First-principles data

| Compound | Space group | Functional | Remark | Enthalpy of formation [eV atom⁻¹] |
|---|---|---|---|---|
| ZrSb$_2$ (zirconium antimonide) | I4/mcm | HSE | - | -0.66 |
| HgZn$_5$S$_5$Se | P3m1 | PBEsol+D3 | doubtful: it includes the strain energy of another functional's geometry | -0.77 |
| BaPt$_4$Ga intermetallic | F$\bar{4}$3m | LDA | - | -0.45 |
| Cu$_2$HgIn$_2$Se$_5$ (copper mercury indium selenide) | Cm | optB86b-vdW | doubtful: it includes the strain energy of another functional's geometry | -0.34 |
| Ba2Bi2O2Te3 | C2/m | GGA-PBEsol | - | -1.41 |
| Si$_3$Ge$_2$Sn | I$\bar{4}$m2 | r²SCAN | - | 0.07 |
| Ag$_2$Bi$_2$S$_3$Se | C2 | r²SCAN | - | -0.30 |
| WV$_3$S$_8$ (tungsten vanadium sulfide) | P$\bar{6}$m2 | LDA | doubtful | -1.06 |